Q: What does r2SCAN+rVV10 give for an iodine-for-sulfur substitution in demicheleite-(Br) (bismuth thiobromide) [Pnma] (1/8 substitution) (remark: doubtful: it includes the strain energy of another functional's geometry)?
A: The energy of substitution is 1.27 eV.

Q: What does PET-OMat-S (machine-learned potential) give for a gallium-for-tin substitution in a sheet of SnSb$_{2}$Te$_{4}$ (1/4 substitution)?
A: The energy of substitution is 0.13 eV.

Q: What does optB88-vdW give for a calcium-for-barium substitution in BaAlSi [P-6m2] (1/8 substitution) (remark: doubtful: it includes the strain energy of another functional's geometry)?
A: The energy of substitution is 0.40 eV.

Task: estimate the SCAN result for a tin-for-aluminum substitution (site 1 of 2) in Al$_{2}$B$_{3}$N$_{5}$ [Cm] (1/6 substitution) (remark: doubtful: it includes the strain energy of another functional's geometry).
Answer: energy of substitution 7.69 eV

Q: What does PBE+D3(BJ) give for a mercury-for-aluminum substitution in Ga$_{2}$AlPAs$_{2}$ [I-4m2] (1/5 substitution) (remark: doubtful: it includes the strain energy of another functional's geometry)?
A: The energy of substitution is 2.01 eV.

Q: What does SevenNet-0 (machine-learned potential) give for a niobium-for-molybdenum substitution (site 3 of 3) in Ti$_{3}$Mo$_{3}$Al$_{2}$C$_{4}$ [P3m1] (1/12 substitution)?
A: The energy of substitution is -0.40 eV.

Q: What does PET-OMat-S (machine-learned potential) give for Ga substituting for Zn in Mg2ZnO3 [P-3m1] (1 in 4)?
A: The energy of substitution is 1.41 eV.

Task: estimate the MS2 result for a copper-for-gold substitution (next to 6 Ga and 3 Mg) in MgAuGa [P31m] (1/9 substitution) (remark: doubtful: it includes the strain energy of another functional's geometry).
Answer: energy of substitution 0.64 eV

Q: What does SevenNet-l3i5 (machine-learned potential) give for a fluorine-for-oxygen substitution (3-fold site) in BaCaTi$_{2}$O$_{6}$ [Amm2] (1/18 substitution)?
A: The energy of substitution is -0.53 eV.

Task: estimate the PBEsol result for a germanium-for-silicon substitution in disilicon dinitride oxide (Si$_{2}$N$_{2}$O) [Cmc2$_{1}$] (1/12 substitution).
Answer: energy of substitution 2.81 eV

Q: What does LDA give for As substituting for Se (site 3 of 4) in HfZrTi2Se8 [P2/m] (1 in 16) (remark: doubtful: it includes the strain energy of another functional's geometry)?
A: The energy of substitution is 1.72 eV.

Task: estimate the r2SCAN result for a scandium-for-yttrium substitution in hexagonal yttrium sesquioxide [P-3m1] (1/18 substitution).
Answer: energy of substitution 0.37 eV

Task: estimate the PET-MAD-S 1.6 (machine-learned potential) result for a phosphorus-for-carbon substitution in Hf$_{3}$CN$_{2}$ [P-3m1] (1/4 substitution).
Answer: energy of substitution 1.59 eV

Task: estimate the PBE result for As substituting for Sb (site 1 of 7) in Ga4Al3Sb7 [Cm] (1 in 21) (remark: doubtful: it includes the strain energy of another functional's geometry).
Answer: energy of substitution -0.44 eV

Task: estimate the optB88-vdW result for a hafnium-for-titanium substitution in Ti$_{2}$Cu [I4/mmm] (1/18 substitution) (remark: doubtful: it includes the strain energy of another functional's geometry).
Answer: energy of substitution 0.07 eV

Task: estimate the PET-OMat-S (machine-learned potential) result for Al substituting for Ge in β-Ge3N4 [P63/m] (1 in 12).
Answer: energy of substitution -1.60 eV